HfF4 on Ru(0001) precovered with 0.25 ML O in hcp sites, (2×2) cell, adsorbed without dissociation, 0.99/nm² by r2SCAN+rVV10 => deformation energy of the substrate 0.30 eV, E(adsorbate in adsorbed geometry) − E(relaxed free adsorbate) 1.04 eV, interaction energy of adsorbate and substrate frozen in their adsorbed geometries -2.92 eV, ΔEc,nl on adsorption (nonlocal dispersion term) -0.46 eV, change in zero-point energy upon adsorption 0.01 eV, largest harmonic wavenumber of the adsorbed species 656 cm-1